Computed values

We ran MEAM (force field) on Fe3 Mn1 (Pm3̄m) and found that its longitudinal sound velocity vl (polycrystalline) is 5.396 km s⁻¹, its isotropic aggregate VS is 2.445 km s⁻¹ and its θD from elastic constants is 359.4 K.

When In2 Lu1 Y3 Zn2 (P4̄m2) is calculated with DFT-PBEsol, the longitudinal sound velocity vl (polycrystalline) is 4.030 km s⁻¹, the isotropic aggregate VS is 2.229 km s⁻¹ and the θD from elastic constants is 258.4 K.

We ran PET-OMat-S (machine-learned potential) on Co1 Fe1 Ga1 Hf1 (F4̄3m) and found that its longitudinal sound velocity vl (polycrystalline) is 5.209 km s⁻¹, its isotropic aggregate VS is 2.967 km s⁻¹ and its θD from elastic constants is 412.0 K.

When Co1 Cu4 Pt1 Sc6 (C2/m) is calculated with DFT-PBEsol, the longitudinal sound velocity vl (polycrystalline) is 5.112 km s⁻¹, the isotropic aggregate VS is 2.648 km s⁻¹ and the θD from elastic constants is 347.7 K.